DFT results

HSE06 predicts that the (10$\bar{1}$1) zinc metagermanate ilmenite surface (4.1 Å thin film) has a VBM depth below vacuum of 7.4 eV.